{"formula": "tetragonal Fe3SeTe2", "sg": "No. 99", "case": "uniaxial strain ε = +3% along [100]", "xc": "PBE+D3(BJ)", "lattice constant c [Å]": 18.12, "density [g/cm³]": 7.152, "mean distance to the nearest neighbour [Å]": 2.471, "shortest distance from Te to its first shell of neighbours [Å]": 2.552, "longest distance from Te to its first shell of neighbours [Å]": 2.583, "mean transverse strain [%]": -1.166}
{"formula": "monoclinic GeO6Si2", "sg": "No. 5", "case": "uniaxial strain ε = -1.2% along [100]", "xc": "DFT-LDA", "calculated band gap [eV]": 4.45}